Calculated properties

Compound, Case, Functional, Remark, d_min(Sn-Sn) in the cluster [Å], min. distance to a surface ruthenium atom [Å], Q_Bader of the cluster [e], "Cluster-projected net spin moment, Hirshfeld scheme [μB]", "E_adh (vs. isolated cluster at its as-adsorbed geometry, positive if bound) [eV]"
a 4-atom Sn cluster on Ru(0001), lowest heaped or upright form, r2SCAN+rVV10, the program warned about an electronic state, 2.93, 2.59, 0.81, 0.0, 10.05